Task: estimate the HSE06 result for silicon incorporated on the boron sublattice complexed with oxygen incorporated on the nitrogen sublattice in BN (F-43m, #216) (charge +1, spin 1/2, about Cs symmetry, nucleus: B with 3 N at 1.51 to 1.56 Å, with the most spin) (remark: this charge is never the stable one; in a test radical the isotropic part was over 25% off the all-electron value).
Answer: isotropic ¹¹B hyperfine coupling constant 90.8 MHz and b(¹¹B) (A∥ = a + 2b) 28.2 MHz